Simulation summary

Within r²SCAN, HfNbAlC (No. 164) is found to have a length of lattice vector a of 3.188 Å and a cell length c of 14.12 Å. Se incorporated on the S sublattice (Se_{S}) in a sheet of MoSTe (site fraction 1/12) was studied in PBE, where its length of lattice vector a equals 3.367 Å, its thickness excluding van der Waals radii equals 3.566 Å, its average distance from the dopant site to its 3 nearest neighbors equals 2.570 Å and its ΔA_atom/A_atom equals 0.323 %.